{"compound": "InCu4Ca", "space_group": "F-43m", "method": "RPBE", "remark": "not checked against measurements", "ρλ at constant λ [×10⁻¹⁶ Ω m²]": 12.0}
{"compound": "amorphous InGaZnO4 with 6.9 OH per nm²", "system": "reaction C4H9S* + H* → BuSH at a full inhibitor layer of butanethiol (bound by BuSH + OH* → C4H9S* + H2O; 5.2 per nm²), 1.16 nm² cell", "method": "transition-state theory on rev-vdW-DF2//r2SCAN+rVV10", "remark": "r2SCAN+rVV10 missed its lab check on layers' densities and losses; one patch of a glass that a learned potential made; the loss may only thin the layer; the slab has a lower form", "common logarithm of the net per-site reaction rate in s⁻¹ at 150 °C, competition from other reactions ignored": -1.7, "common logarithm of the net per-site reaction rate in s⁻¹ at 250 °C, competition from other reactions ignored": 2.0, "common logarithm of the net per-site reaction rate in s⁻¹ at 350 °C, competition from other reactions ignored": 4.4, "common logarithm of the net per-site reaction rate in s⁻¹ at 450 °C, competition from other reactions ignored": 5.8}